First-principles data

* CoK2F2Br2 [C2/m], under biaxial strain of +1% in the (001) plane: HSE06 average volume per atom 23.6 Å^3/atom
* B19 RhMo, [010] axis strained by +2.4%, remaining dimensions unchanged: PET-OMAD-S (machine-learned potential) (remark: without LO-TO splitting) maximum zone-center phonon frequency (no LO-TO splitting) 208 1/cm
* Ga2PtRh3 [P-3m1]: vdW-DF2 (remark: doubtful: it includes the strain energy of another functional's geometry) formation energy from the elements -0.17 eV per atom
* BiNiRbF6 [P3]: HSE06 average volume per atom 18.6 Å^3/atom